compound, space group, system, method, wavenumber of the lowest-lying optical phonon at the Brillouin zone centre (negative if imaginary) [cm⁻¹]
AlGaTe3, Cc, +2% biaxial strain in the (100) plane, PBEsol, 28.47